Computed values

[r2SCAN+rVV10] a-HfO₂ functionalized with OH at 6.7 groups/nm², surface O atom (bonded to 2 H and Hf; donating 2 H bonds to O; 2.9 Å below the adsorbate-free surface's top heavy atom) beside reacted BuPO3H2 (split into C4H10O3P (on Hf) and H (on O)), adsorbed at an areal density of 0.42/nm² (remark: one small patch, and a learned potential made the glass; other products may be lower): smallest bond length d(O–H) = 0.98 Å, O-H bond length (max) = 0.99 Å, O–Hf bond length = 2.28 Å, shortest donated H-bond distance d(H···O) = 1.67 Å
[r2SCAN+rVV10] bare monoclinic-phase ZrO₂ (1̄11) substrate, O atom (bonded to 2 H, and to Zr of the surface; donating an H bond to O) of intact adsorbed H2O, adsorbed at an areal density of 0.75/nm² (remark: at best metastable, as a reacted form is lower): smallest bond length d(O–H) = 0.96 Å, O-H bond length (max) = 1.04 Å, length of the O-Zr bond to the substrate = 2.26 Å, donated H-bond length (H···O) = 1.51 Å, z coordinate relative to the highest non-hydrogen atom of the slab without adsorbate = 0.7 Å